DFT results

dirubidium oxalate (Pbam), electrons as charge carriers by HSE06+SOC → Seebeck coefficient at 600 K (doping 1e+18 per cm³) -635 μV/K, Seebeck coefficient at 600 K (doping 1e+19 per cm³) -437 μV/K, Seebeck coefficient at 600 K (doping 1e+20 per cm³) -245 μV/K, Seebeck coefficient at 600 K (doping 1e+21 per cm³) -92 μV/K
K2Pt (Fm-3m), holes by HSE06+SOC (remark: The holes are so heavy that they may hop rather than move in bands, which the calculation assumes) → Seebeck coefficient at 600 K (doping 1e+18 per cm³) 900 μV/K, Seebeck coefficient at 600 K (doping 1e+19 per cm³) 702 μV/K, Seebeck coefficient at 600 K (doping 1e+20 per cm³) 504 μV/K, Seebeck coefficient at 600 K (doping 1e+21 per cm³) 307 μV/K
Ga2GeS (I-42d), electrons as charge carriers by r2SCAN+SOC → Seebeck coefficient at 600 K (doping 1e+18 per cm³) -292 μV/K, Seebeck coefficient at 600 K (doping 1e+19 per cm³) -143 μV/K, Seebeck coefficient at 600 K (doping 1e+20 per cm³) -132 μV/K
lithium scandium diphosphate (P21), positive charge carriers (holes) by HSE06+SOC (remark: The holes are so heavy that they may hop rather than move in bands, which the calculation assumes) → Seebeck coefficient at 600 K (doping 1e+18 per cm³) 814 μV/K, Seebeck coefficient at 600 K (doping 1e+19 per cm³) 616 μV/K, Seebeck coefficient at 600 K (doping 1e+20 per cm³) 417 μV/K, Seebeck coefficient at 600 K (doping 1e+21 per cm³) 214 μV/K
CsSe3Sn (P-1), positive charge carriers (holes) by HSE06+SOC → Seebeck coefficient at 600 K (doping 1e+18 per cm³) 724 μV/K, Seebeck coefficient at 600 K (doping 1e+19 per cm³) 525 μV/K, Seebeck coefficient at 600 K (doping 1e+20 per cm³) 328 μV/K, Seebeck coefficient at 600 K (doping 1e+21 per cm³) 141 μV/K
monoclinic gallium sesquioxide, electrons as charge carriers by r2SCAN+SOC → Seebeck coefficient at 600 K (doping 1e+18 per cm³) -412 μV/K, Seebeck coefficient at 600 K (doping 1e+19 per cm³) -221 μV/K, Seebeck coefficient at 600 K (doping 1e+20 per cm³) -74 μV/K
anti-Ruddlesden-Popper Ba4OSb2, positive charge carriers (holes) by r2SCAN+SOC (remark: The undoped crystal's own electrons and holes change the coefficient by 10 μV/K or more up to 10¹⁸ per cm³ at 900 K, and the second set's often at heavier doping and lower temperature too. Those values hang on the gap, and on giving electrons and holes the same relaxation time. r2SCAN usually makes a gap too narrow. HSE06 gives these bands a gap of 0.95 eV) → Seebeck coefficient at 600 K (doping 1e+18 per cm³) 497 μV/K, Seebeck coefficient at 600 K (doping 1e+19 per cm³) 303 μV/K, Seebeck coefficient at 600 K (doping 1e+20 per cm³) 136 μV/K, Seebeck coefficient at 600 K (doping 1e+21 per cm³) 62 μV/K
C8H6Br2HgN4 (P21/c), positive charge carriers (holes) by r2SCAN+SOC → Seebeck coefficient at 600 K (doping 1e+18 per cm³) 692 μV/K, Seebeck coefficient at 600 K (doping 1e+19 per cm³) 495 μV/K, Seebeck coefficient at 600 K (doping 1e+20 per cm³) 303 μV/K, Seebeck coefficient at 600 K (doping 1e+21 per cm³) 138 μV/K